First-principles data

LiUO$_{2}$(AsO$_{4}$)·4H$_{2}$O [No. 85]
functional: r2SCAN+rVV10
remark: without LO-TO splitting
highest Γ-point phonon frequency: 3541 cm-1

Sc$_{2}$AlMoO$_{6}$ [No. 146]
functional: r2SCAN+U
F$_{vib}$(50 K): 73 meV atom⁻¹
F$_{vib}$(100 K): 72 meV atom⁻¹
F$_{vib}$(200 K): 67 meV atom⁻¹
F$_{vib}$(298 K): 54 meV atom⁻¹
F$_{vib}$(600 K): -19 meV atom⁻¹
F$_{vib}$(1000 K): -170 meV atom⁻¹

9R-BaMnO$_{3}$
functional: r2SCAN+U and HSE06
frequency of the strongest IR mode: 345 cm-1
infrared intensity I$_{IR}$ of the strongest IR-active phonon: 1160 km/mol
sum of infrared (IR) band intensities: 5317 km/mol
frequency of the highest polar LO mode: 730 cm-1

Sr$_{6}$ScRu$_{2}$O$_{12}$ [No. 12]
functional: r2SCAN
enthalpy of formation: -2.7 eV/atom